First-principles data

compound, symmetry, theory, remark, shear modulus (Hill average) [GPa], Young's modulus (Hill average) [GPa], highest zone-centre vibration of the computed cell [cm⁻¹]
MgHg2Se3, C2, MACE-MPA-0 (machine-learned potential), doubtful: it relaxed to a cell whose proportions differ from the given one's by over 8%, 9.10, 23.21, 266.8